First-principles data

Compound  Space group  Method  Result
ZrCo<sub>4</sub>Zn<sub>8</sub>  I4/mmm  r²SCAN  local magnetic moment on Zr 0.20 μ_B; local magnetic moment on Co 1.56 μ_B
LiBaEuO3  Cmcm  r²SCAN  local magnetic moment on Eu 5.98 μ_B
Cs<sub>2</sub>HgUCl<sub>6</sub>  P2<sub>1</sub>/m  r2SCAN+rVV10  local magnetic moment on U 1.87 μ_B
SrNiHfS<sub>3</sub>  P2<sub>1</sub>/m  r²SCAN  local magnetic moment on Ni 0.09 μ_B